Formula & System & Functional & Remark & Result \\
\hline
(100)-oriented silicon with 13.5 × 10¹⁴ fluorine atoms/cm² added to its bare p(2×2) asymmetric-dimer surface & one impact of a neutral 25 eV He atom, normal incidence, impact parameters 0.72 Å to F (1.0 Å above the surface) and 1.81 Å to Si (0.2 Å below), slab at 0 K, depth measured from the topmost host atom, positive inward & r²SCAN molecular dynamics & one trajectory, not a mean & kinetic energy of the projectile (at 12.9 fs) 17.92 eV; kinetic energy of the projectile (at 15.1 fs) 16.06 eV; kinetic energy of the projectile (at 24 fs) 4.82 eV; kinetic energy of the projectile (at 25.1 fs) 4.13 eV; kinetic energy of the projectile (at 43.9 fs) 5.92 eV; kinetic energy of the projectile (at 58.9 fs) 5.83 eV \\
monoclinic HfO$_2$($\bar{1}$11) after fluorination to a coverage of 18.3 F/nm² & one impact of a neutral 25 eV Kr atom, normal incidence, impact parameters 1.14 Å to F (1.0 Å above the surface) and 1.30 Å to Hf (0.5 Å below), slab at 0 K, depth measured from the topmost host atom, positive inward & r²SCAN molecular dynamics & the total energy wasn't well conserved; one trajectory, not a mean & kinetic energy of the projectile (at 55.2 fs) 4.83 eV; kinetic energy of the projectile (at 74.2 fs) 3.00 eV; kinetic energy of the projectile (at 134.2 fs) 2.45 eV; kinetic energy of the projectile (at 181.8 fs) 3.19 eV; kinetic energy of the projectile (at 205.8 fs) 3.31 eV; kinetic energy of the projectile (at 253.8 fs) 3.42 eV \\
clean Ru(0001) dosed with 15.9 O atoms per nm² & one impact of a neutral 25 eV Ar atom, normal incidence aimed 0.79 Å from O and 0.77 Å from Ru, the first 1.2 Å above the top and the second at the top, slab at 0 K, host's highest atom as depth zero with negative values above it & r²SCAN molecular dynamics & one trajectory, not a mean & kinetic energy of the projectile (at 1.2 fs) 25.02 eV; kinetic energy of the projectile (at 7.1 fs) 24.88 eV; kinetic energy of the projectile (at 13 fs) 23.53 eV; kinetic energy of the projectile (at 20.3 fs) 15.48 eV; kinetic energy of the projectile (at 31.1 fs) 2.77 eV; kinetic energy of the projectile (at 34.9 fs) 0.69 eV \\
pristine (100) facet of TiN & one impact of a neutral 15 eV Ar atom, normal incidence, aimed 0.1 Å from the highest atom (N), path passing 0.10 Å from N at the top and 0.10 Å from Ti 2.2 Å below the top, slab at 0 K, depth below the host's highest atom (negative above) & r²SCAN molecular dynamics & one trajectory, not a mean & kinetic energy of the projectile (at 1.3 fs) 15.02 eV; kinetic energy of the projectile (at 8.9 fs) 14.87 eV; kinetic energy of the projectile (at 16.7 fs) 13.80 eV; kinetic energy of the projectile (at 25.2 fs) 8.53 eV; kinetic energy of the projectile (at 44.6 fs) 0.05 eV; kinetic energy of the projectile (at 47.2 fs) 0.24 eV \\